First-principles data

MS2 predicts that Sc2LiAgTe4 in Ima2 (remark: doubtful: it includes the strain energy of another functional's geometry) has a formation energy of -1.03 eV per atom.

LAK gives HgPb₂S₃ in Immm, orthorhombic (remark: doubtful: it includes the strain energy of another functional's geometry) a formation energy of -0.44 eV per atom.